Simulation summary

Within DFT-r2SCAN, CaBeZr2N4 (#63) is found to have a mean electron effective mass of 0.38 electron masses.

BaSr5 (#189) was studied in DFT-r2SCAN, where its shear modulus equals 7.6 GPa, its Young's modulus equals 18.6 GPa, its Poisson ratio equals 0.23, its density equals 2.75 g/cm³, its hydrostatic bulk modulus equals 11.4 GPa and its universal anisotropy index equals 0.36.

Within DFT-r2SCAN, Y2Au3GaAl4 (P-4m2) is found to have a resistivity times mean free path along worst axis of 24.3 ×10⁻¹⁶ Ω m².

Within r²SCAN+rVV10, CuPuBr5 (C2/c) is found to have a formation energy of -1.2 eV per atom.